When the (10-10) Zn$_{4}$InGaO$_{7}$ surface (P6$_{3}$/mmc) is calculated with DFT-r2SCAN, the ionization energy is 5.58 eV.

When Zn$_{5}$TeSe$_{4}$ (I-4) is calculated with G0W0 with spin-orbit coupling, the theoretical band gap is 2.40 eV.

When Zr$_{2}$Be$_{2}$Zn (Cmmm) is calculated with DFT-r2SCAN, the average volume per atom is 15.5 Å3/atom.

When B$_{2}$AsP (P-4m2) is calculated with r²SCAN, quasi-harmonic to first order, the mean linear thermal expansion coefficient at 300 K from r2SCAN is 3.7 ×10⁻⁶ K⁻¹, the linear thermal expansivity α averaged from 300 K to 1000 K using the r2SCAN meta-GGA is 5.5 ×10⁻⁶ K⁻¹, the mode-averaged Grüneisen parameter at 300 K calculated with the r²SCAN functional is 0.80 and the constant-volume thermal pressure coefficient at 300 K from the r2SCAN functional is 1.67 MPa/K.

When the (110) surface of La4Ga6O15 (Ima2) is calculated with DFT-r2SCAN (remark: perhaps lowered by a distortion), the surface energy σ is 1.35 J/m^2.

When KAl$_{2}$Ge$_{2}$ (I4/mmm) is calculated with DFT-r2SCAN, the bulk modulus B is 31 GPa.

We ran DFT-r2SCAN on BaGe$_{4}$O$_{9}$ (P-6c2) and found that its net magnetic moment μ is 0.00 μ_B/atom.

We ran r²SCAN+rVV10 on the (101) LiGaPo$_{2}$ surface (I-42d) and found that its surface energy σ is 0.39 J/m^2.

When the (11-20) ScHf$_{5}$ surface (P-62m) is calculated with DFT-r2SCAN, the surface energy σ is 1.96 J/m^2.

We ran DFT-HSE06 on CuPt$_{2}$Se$_{4}$ (P2/m) (temperature: 300) and found that its c-axis lattice thermal conductivity at 300 K from the Boltzmann transport equation with HSE06 is 5.33 W/mK.

We ran r²SCAN+rVV10 on InSe2 (P21/c) and found that its average volume per atom is 25.9 Å3/atom.

When Zr$_{2}$Zn (I4/mmm) is calculated with DFT-PBEsol, the ρ$_{calc}$ is 6.97 g/cc, the decomposition energy ΔE$_{d}$ (compound minus competing phases) is 27 meV per atom and the N(E$_{F}$) is 1.17 per eV per atom.

We ran DFT-r2SCAN on CoPdSn4 (P4/mmm) and found that its ΔH$_{f}$ is -0.14 eV atom⁻¹.

When C5A3 (Ca$_{5}$Al$_{6}$O$_{14}$) is calculated with r²SCAN, harmonic, the r2SCAN frequency of the lowest optical mode at Γ (negative values denote imaginary frequencies) is 68 cm-1, the highest optical phonon frequency at the Gamma point calculated with r2SCAN without LO/TO splitting is 916 cm-1, the lowest phonon frequency at cell-doubling wave vectors from r2SCAN (negative values denote imaginary modes) is 43 cm-1, the softest unstable phonon frequency calculated with the r2SCAN functional (negative, or 0 if there is none) is 0 cm-1, the phonon cutoff frequency from r2SCAN is 945 cm-1 and the average phonon frequency ⟨ω⟩ calculated with r2SCAN is 419 cm-1.

When MgCdO2 (Pna21) is calculated with DFT-HSE06, the ΔH$_{f}$ is -1.86 eV atom⁻¹.

When the (011) surface of BaAg2SiTe4 (I222) is calculated with r²SCAN+rVV10 (remark: perhaps lowered by a distortion), the surface energy σ is 0.47 J/m^2.